First-principles data

Q: What does r²SCAN+U+rVV10 give for LiTlMnCl<sub>6</sub> in P312, #149?
A: The net magnetization is 0.00 μB/atom.

Q: What does r²SCAN+rVV10 give for K<sub>2</sub>AgCl<sub>3</sub>F in Immm, #71?
A: The EFG tensor eigenvalue V<sub>zz</sub> for F is 17.0 ×10²¹ V/m² and the EFG asymmetry parameter η at the F site is 0.03.

Task: estimate the DFT-HSE06 result for CuMn<sub>3</sub>O<sub>8</sub> in R-3m, #166.
Answer: calculated band gap E<sub>g</sub> 0.98 eV

Q: What does DFT-r2SCAN give for freieslebenite AgPbSbS<sub>3</sub>?
A: The Ag 4d orbital occupancy per atom is 9.8, the silver 4d band centre (filled states only, valence band top at zero) is -2.98 eV, the Pb 6s orbital occupancy per atom is 1.9, the lead 6s band centre (filled states only, valence band top at zero) is -7.28 eV, the Pb 6p orbital occupancy per atom is 1.5 and the Sb 5s orbital occupancy per atom is 1.8.

Q: What does DFT-r2SCAN give for YAgGa<sub>5</sub> in P4/mmm, #123?
A: The average volume of yttrium atoms by Bader partitioning is 15.3 Å³, the average volume of silver atoms by Bader partitioning is 19.5 Å³ and the average volume of gallium atoms by Bader partitioning is 20.1 Å³.

Q: What does DFT-r2SCAN give for K<sub>2</sub>Zn<sub>2</sub>TeO<sub>6</sub> in C2/m, #12?
A: The electron mass 3° off the a-axis is 0.38 m0, the electron effective mass along b is 0.39 m0 and the effective electron mass at 3° to the ab-plane normal is 0.57 m0.

Q: What does DFT-r2SCAN give for CaSiAs<sub>2</sub> in I-42d, #122?
A: The ΔE(VB1–VB2) is 1.22 eV.

Q: What does DFT-r2SCAN give for YCoNiGe<sub>2</sub> in I-4m2, #119?
A: The wavelength at the reflectance minimum is 490 nm and the reflectance at the dip is 36 %.

Task: estimate the DFT-r2SCAN result for La<sub>3</sub>Ni<sub>2</sub>B<sub>2</sub>N<sub>3</sub> in I4/mmm, #139.
Answer: interband part of Im ε(ω) at a photon energy of 0.5 eV 24, interband part of Im ε(ω) at a photon energy of 0.75 eV 5.5, interband part of Im ε(ω) at a photon energy of 1 eV 1.8, interband part of Im ε(ω) at a photon energy of 1.25 eV 1.2, interband part of Im ε(ω) at a photon energy of 1.5 eV 4.2 and interband part of Im ε(ω) at a photon energy of 2 eV 6.4

Q: What does DFT-r2SCAN give for Y<sub>5</sub>In<sub>4</sub> in P6<sub>3</sub>/mcm, #193 (remark: metallic, and in good metals electrons carry most of the heat)?
A: The K/G is 1.71, the longitudinal sound velocity v<sub>L</sub> is 4.17 km/s, the transverse sound velocity is 2.39 km/s, the mean acoustic wave velocity is 2.65 km/s, the Debye temperature (Θ<sub>D</sub>) is 261 K and the lower limit of lattice thermal conductivity is 0.54 W/m·K.

Q: What does r²SCAN+rVV10 give for CuNb<sub>2</sub>Se<sub>4</sub> in P3m1, #156?
A: The average volume of copper atoms by Bader partitioning is 14.0 Å³, the average volume of niobium atoms by Bader partitioning is 14.3 Å³ and the average volume of selenium atoms by Bader partitioning is 24.8 Å³.

Task: estimate the DFT-r2SCAN result for Hf4C2Sb in Cmcm.
Answer: lightness (L*) 71, CIE a* 6, CIELAB b* 4 and colour coordinate C* (CIELAB) 7

Task: estimate the DFT-r2SCAN result for Na2YPaS4 in P2/m.
Answer: density of states at the Fermi energy 0.20 per eV per atom

Task: estimate the r²SCAN with spin–orbit coupling result for hexagonal antiperovskite Ba3SbN in P63/mmc.
Answer: SO split-off energy 0.44 eV, energy separation of the spin-split valence bands 0.00 meV, spin-splitting parameter α of the valence band 0.00 eV Å, spin-splitting energy ΔE (CB) 0.00 meV and k-linear conduction-band spin-splitting coefficient 0.00 eV Å

Task: estimate the r²SCAN with spin–orbit coupling result for TaMnFeCo in F-43m, #216.
Answer: Ta orbital moment for magnetization along the a axis -0.003 Bohr magnetons, Mn orbital moment for magnetization along the a axis 0.010 Bohr magnetons, Fe orbital moment for magnetization along the a axis 0.014 Bohr magnetons and Co orbital moment for magnetization along the a axis 0.051 Bohr magnetons

Q: What does DFT-r2SCAN give for Sc<sub>2</sub>Au<sub>3</sub>Ga<sub>5</sub> in Cmc2<sub>1</sub>, #36?
A: The ρ × λ (worst axis) is 59.6 ×10⁻¹⁶ Ω m².